DFT results

- bare Ru(0001) versus α-cristobalite SiO2(101) with 4.9 NH2 per nm², initial uptake of RuO4 with no inhibitor, precursor at 10 Pa: transition-state theory on rev-vdW-DF2//r2SCAN+rVV10 (no better than guessing on published processes) (remark: this method missed its lab check on sticking probabilities; first steps on ideal surfaces, not a film's selectivity; the limits are for a further step that takes 1 s or no time; the slab has a lower form; this approach missed its lab check on selectivity; uptake on Ru(0001) may be too high) lower limit of log10 of the uptake rate on Ru(0001) over that on aminated cristobalite (150 °C) 15.1, lower limit of log10 of the uptake rate on Ru(0001) over that on aminated cristobalite (250 °C) 12.9, lower limit of log10 of the uptake rate on Ru(0001) over that on aminated cristobalite (350 °C) 11.3, upper limit of log10 of the uptake rate on Ru(0001) over that on aminated cristobalite (150 °C) 23.2, upper limit of log10 of the uptake rate on Ru(0001) over that on aminated cristobalite (250 °C) 22.1, upper limit of log10 of the uptake rate on Ru(0001) over that on aminated cristobalite (350 °C) 21.2